DFT results

Zr dopant on the Hf site at the 180° (010) domain wall in orthorhombic Pca2_1 Hf$_{0.5}$Zr$_{0.5}$O$_{2}$, with the tetragonal pattern kept and the polar layers in register, cations ordered in planes that alternate along c, at -2% biaxial strain across the polar axis, charge 0, defect at (0, 0, 0) of the non-polar parent's cell, one defect per 53 Å² of wall by LDA on r2SCAN+rVV10 geometries (remark: not checked against measurements) → binding energy of the defect to the domain wall, positive for attraction 0.080 eV, magnitude of ΔE between the domains on either side of the wall 0.005 eV
V_OH defect (one H inside an O vacancy) in amorphous InGaZnO$_{4}$, H attached to Ga (1.66 Å) and a second Ga (1.83 Å), 2.38 Å from the closest O, charge state q = -1 by r²SCAN (remark: a learned potential made the glass; this method's wavenumbers just missed their lab check) → top harmonic frequency among the H vibrations 1598 cm-1, Bader atomic charge of H -0.49 e
polar orthorhombic (Pca21) HfO2 with Sn on 18.8% of the cation sites, stress-free, one quasi-random Hf26Sn6O64 cell, single domain, axis 1 the long one and 3 along the polarization as counted from fluorite by r2SCAN+rVV10 (remark: not checked against measurements) → e33 -2.41 C/m2, e31 -3.54 C/m2, e32 -2.01 C/m2, e15 -0.56 C/m2, e24 0.29 C/m2
non-crystalline SiO$_{2}$ carrying 4.1 OH per nm² of surface, surface Si atom (bonded to 3 O, and to C of the adsorbate; 1.2 Å below the adsorbate-free surface's top heavy atom) beside reacted C2H2 (inserted into a surface Si-O bond), 0.69 nm⁻² coverage by r2SCAN on r2SCAN+rVV10 geometries (remark: one small patch, and a learned potential made the glass; the surface is metastable, as it has a lower form; other products may be lower) → ground-state Bader charge of Si 3.13 e, q$_{Bader}$(Si) with the core hole (hole charge included) 3.08 e
grain-boundary diffusion of Al vacancies along the Σ3 (111)[1-10] symmetric tilt boundary of CsCl-type IrAl by r²SCAN (remark: not checked against measurements) → diffusion barrier along [1-10] 0.91 eV, diffusion barrier along [11-2] 0.91 eV, lowest activation energy for migration along the boundary minus that in the bulk -1.59 eV, migration barrier in the easiest direction minus the bulk's, plus the segregation energy 0.24 eV
O-precovered Ru(0001) (0.25 ML, hcp sites, 2×2), surface Ru atom (bonded to 9 Ru, and to N of the adsorbate; 1.1 Å below the adsorbate-free surface's top heavy atom; one of 2 alike) beside intact adsorbed Zr(NMe2)4, 0.99 nm⁻² coverage by r2SCAN+rVV10 → lower end of the Ru–Ru bond-length range 2.65 angstrom, d$_{max}$(Ru–Ru) 2.76 angstrom, r(Ru_surf–N_ads) 2.24 angstrom
gas-phase reaction Al(CH2CHCH2)(C2H5)2 → AlH(CH2CHCH2)(C2H5) + C2H4 by PBE0-D3(BJ) (remark: the same calculation in ωB97M-V missed its lab check) → ΔH_298K of reaction 132.1 kJ/mol, reaction entropy at 298 K and 1 bar 152 J/(mol K)
conversion of aqueous [Ba(H$_{2}$O)$_{9}$]²⁺ to [Ba(HO$_{2}$)(H$_{2}$O)$_{8}$]⁺ by uptake of HO$_{2}$⁻ and loss of H$_{2}$O, ligand, in any protonation state: peroxide by r2SCAN-D4/SMD//B3LYP-D4 with no outer waters (remark: the same calculation in ωB97M-V/SMD missed its lab check; the method's mean absolute error on like measurements is 8.8 log units) → log10 of the stability constant at 25 °C 4.8
gas-phase dissociative electron attachment e⁻ + SnCl3(NMe2) → SnCl3⁻ + NMe2 by ωB97M-V//ωB97X-D3(BJ) (remark: not checked against measurements) → thermodynamic threshold energy at 0 K -1.61 eV
bare TiN(100), bis(ethylcyclopentadienyl)ruthenium adsorbed on a full inhibitor layer of trimethoxy(phenyl)silane (bound by SiPh(OMe)3 → SiC8H11O2* + CH3O*; 1.1 per nm²), less one molecule per cell,, 1.78 nm² cell by r2SCAN+rVV10 (remark: not checked against measurements) → energy of molecular adsorption, with negative values meaning bound -1.27 eV
reaction Rh(acac)(CO)2(g) + 6 HCOOH(g) → Rh(s) + 13 CO(g) + 13/2 H2(g) + 3 H2O(g), acac: acetylacetonate by r2SCAN+rVV10//rev-vdW-DF2 (remark: this method missed its lab check, putting depositions too far uphill) → ΔE$_{elec}$ of reaction 15.42 eV, reaction free energy at 200 °C with each gas at 1 bar 2.88 eV, reaction free energy at 300 °C with each gas at 1 bar 0.71 eV, reaction free energy at 400 °C with each gas at 1 bar -1.47 eV
reaction SiH4* → SiH3* + H* on Ni-terminated δ-Ni2Si(100) (axes b < a < c) precovered with 1.9 (EtCp) per nm², periodic surface cell of 1.57 square nanometres by harmonic transition-state theory on optB88-vdW//rev-vdW-DF2 (remark: the same calculation in rev-vdW-DF2 missed its lab check on clean surfaces' barriers; it may split as it lands) → decadic logarithm of the forward rate coefficient in s⁻¹ at 200 °C 11.8, decadic logarithm of the forward rate coefficient in s⁻¹ at 300 °C 12.1, decadic logarithm of the forward rate coefficient in s⁻¹ at 400 °C 12.3